PBEsol on r2SCAN+rVV10 geometries run on perovskite CaTiO₃ with 1 Mg and 1 W both substituting for Ti per 8 formula units, most favorable arrangement found, cell and ions relaxed, space group P1, referred to pseudo-cubic axes a ≤ b ≤ c (remark: not checked against measurements) finished: average Born effective charge of Ca along the a axis = 2.43 e, mean calcium dynamical effective charge along the b axis = 2.51 e, mean Born effective charge Z*cc of Ca = 2.45 e, average Born effective charge of Ti along the a axis = 6.46 e, mean titanium dynamical effective charge along the b axis = 6.74 e, mean Born effective charge Z*cc of Ti = 6.33 e
PBEsol on r2SCAN+rVV10 geometries run on perovskite CaTiO3 with 1 La for Ca and 1 Sc for Ti in 8 formula units, one quasi-random cell, stress-free, space group P1, pseudocubic axes a ≤ b ≤ c (remark: not checked against measurements) finished: average Born effective charge of Ca along the a axis = 2.44 e, mean calcium dynamical effective charge along the b axis = 2.46 e, mean Born effective charge Z*cc of Ca = 2.50 e, average Born effective charge of La along the a axis = 4.01 e, mean lanthanum dynamical effective charge along the b axis = 4.36 e, mean Born effective charge Z*cc of La = 3.92 e